Simulation summary

## NaSrAs (space group F-43m)
DFT-PBEsol results
Poisson's ratio (Voigt–Reuss–Hill average): 0.264
v_L (polycrystal): 4.025 km/s
transverse elastic wave velocity in the polycrystal: 2.279 km/s
Θ_D (elastic): 241.9 K

## LaNiO2 (space group P4/mmm)
DFT-PBEsol results
mean density of states in a window of roughly ±0.4 eV centred on E_F: 0.322 states/eV per atom
near-E_F spin polarization: -5.48 %
maximum local spin moment: 0.105 μ_B

## V3Cr5 (space group Cmmm), Nb substituting for V (site 1 of 2), 1 in 12
DFT-r2SCAN results
substitution energy: 0.7 eV

## Zr8Sn (space group I4/mmm, no. 139), (110)-oriented surface, slab thickness = 20.4 Å
DFT-PBEsol results
WF: 4.1 eV

## Rh3Cu (space group C2/m, no. 12), O_{i}^0 defect, in the copper-rich limit, using a cell of 32 atoms
DFT-r2SCAN results
defect formation enthalpy ΔH_f: 0.9 eV

## Nb5WC3N3 (space group P3m1, no. 156), Vac_{N}^0 defect (site 1 of 3), supercell size: 48 atoms, reference: pure elements
mBEEF results
remark: doubtful: it includes the strain energy of another functional's geometry
defect formation enthalpy ΔH_f: 3.6 eV

## Mg3SnSe4 (space group I-42m, no. 121), (100)-oriented surface, slab thickness = 15.4 Å
PET-MAD-S 1.6 (machine-learned potential) results
surface energy: 0.8 J/m^2

## Pb5Cd2Se2Te5 (space group Cm, no. 8), S_{Te} defect (site 4 of 5), 1 out of 15
r2SCAN+rVV10 results
computed largest energy gap near the Fermi level: 0.672 eV
computed energy gap between occupied and unoccupied states: 0.672 eV

## scandium sesquitelluride (space group C2/m, no. 12), (010)-oriented surface, slab thickness = 12.2 Å
DFT-r2SCAN results
conduction band minimum below the vacuum level: 4.3 eV

## MgCu2SiS4 (space group Pmn21), Re substituting for Cu, 1 in 8
TM results
total magnetic moment per cell: 2 μ_B

## beta-molybdenum digermanide, Cd_{Mo} defect, 1 out of 9
DFT (LDA) results
remark: doubtful: it includes the strain energy of another functional's geometry
substitution energy: 3.2 eV

## filled beta-Mn-type Mo3Ni2N, O_{N} defect, 1 out of 4
DFT-HSE06 results
substitution energy: -0.7 eV

## TaIr2Ga (space group I4/mmm, no. 139), (100)-oriented surface, slab thickness = 6.0 Å
DFT-r2SCAN results
remark: doubtful
mean density of states in a window of roughly ±0.2 eV centred on E_F: 0.884 states/eV per atom

## GdTlS2 (space group R-3m, no. 166), P_{S} defect, doped with 25% phosphorus
DFT-HSE06 results
remark: doubtful
total magnetic moment per cell: 14.56 μ_B
maximum local spin moment: 6.901 μ_B

## Be4Si4SbNAs6 (space group P1, no. 1)
PBEsol0 results
remark: doubtful: it includes the strain energy of another functional's geometry
mixing enthalpy with respect to C2 Be2Si2NAs3 and C2 Be2Si2SbAs3: 76.36 meV per atom

## ScAgH4Cr2O10 (space group P-1), neutral O vacancy (site 3 of 5), 36-atom cell
N12-SX results
remark: doubtful: differences from other cells or methods may come from unequal k-meshes, smearings or other settings
maximum local spin moment: 0.881 μ_B